DFT results

trigonal Ni<sub>2</sub>AgAl<sub>3</sub> intermetallic in P3m1, trigonal, neutral vacant aluminum site (VAl) (site 2 of 3), relative to the pure elements, supercell of 24 atoms by optB86b-vdW (remark: doubtful: it includes the strain energy of another functional's geometry) -> energy of formation 1.68 eV
rhombohedral ordered Si<sub>0.5</sub>Ge<sub>0.125</sub>Sn<sub>0.375</sub> in R3, rhombohedral, neutral tin antisite on the germanium site (SnGe), relative to the pure elements, supercell of 32 atoms by GGA-PBEsol -> energy of formation -0.02 eV